Calculated properties

r2SCAN+rVV10 gives USbTe (P4/nmm) a shear modulus G of 41 GPa and a modulus of elasticity of 102 GPa.
r2SCANh predicts that MgFeF6 (P-1) has a computed E_gap of 1.72 eV.
r2SCAN+U, with Ce³⁺ and U = 5 eV gives CeRhSi (Pnma) (U: 5, valence: 3) a r2SCAN+U energy of the highest occupied 4f state of -2.6 eV and a r2SCAN+U energy of the lowest unoccupied 4f state of 2.8 eV.
r²SCAN gives CdTiTeO6 (P6_322) a density ρ of 5.64 g cm⁻³, an energy relative to the most stable decomposition products of 25 meV/atom and an E_coh per atom of 4.68 eV/atom.
r2SCAN+U gives Mn3TiO6 (P1) a heat of formation of -2.34 eV/atom.
r2SCAN+U predicts that Rb2Mn2O3(TeO3)2 (R3m) has a highest magnetic moment on any atom of 2.64 μ_B, a μ0M of 0.00 T and a min(E_non-FM) − EFM of -35 meV per magnetic atom.
r²SCAN gives MnAlB4 (P6/mmm) a heat of formation of -0.18 eV/atom.
r²SCAN predicts that Ti3Re (Fm-3m) has a mean atomic volume of 16.0 Å³ per atom.
r2SCANh gives Ag2GaBS4 (I-4) a computed E_gap of 2.82 eV.
r2SCAN+rVV10 predicts that N4Te3 (Fm-3m) has a shear modulus G of 2 GPa and a modulus of elasticity of 5 GPa.
GGA-PBE predicts that Re3As7 (Im-3m) has a heat of formation of -0.06 eV/atom. Measurements on Re3As7 (Im-3m) find a formation enthalpy of -95.395 kJ/mol (single crystal, 298.15 K).
r2SCAN+rVV10 predicts that CuGa (Pm-3m) has a density ρ of 8.29 g cm⁻³, an energy relative to the most stable decomposition products of 156 meV/atom, an E_coh per atom of 3.54 eV/atom and a DOS at EF of 0.32 per eV per atom.
r²SCAN predicts that Th3Pd2Ga9 (Immm) has a computed E_gap of 0.00 eV.
r2SCAN+rVV10 predicts that CaGdAgS3 (C2/m) has a density ρ of 5.03 g cm⁻³ and an energy relative to the most stable decomposition products of 27 meV/atom.
r2SCANh predicts that cubic Zn(CN)2 (P-43m) has a mean atomic volume of 20.4 Å³ per atom.
r²SCAN predicts that KTlAl2Se4 (I422) has a high-frequency dielectric constant ε∞ (r2SCAN) of 5.95.